Within MACE-MPA-0+D3(BJ) (machine-learned potential), Cd2Zn2PbGeO8 (space group Pmm2) (remark: doubtful: the cell and its end members may not have kept one structure) is found to have a ΔE_mix vs. Pmma CdZnPbO4 and Pmma CdZnGeO4 of 18.49 meV/atom.